Computed values

| crystal | symmetry | system | functional | density of states N(E) averaged over approximately E_F ± 0.2 eV [states/eV per atom] | spin polarization P close to the Fermi level [%] | maximum site-projected spin moment [Bohr magnetons] |
|---|---|---|---|---|---|---|
| O6 Ru1 Sn1 Sr2 | I4/m, No. 87 | -0.8% uniaxial strain along [001] | DFT-PBEsol | 0.427 | -99.12 | 1.355 |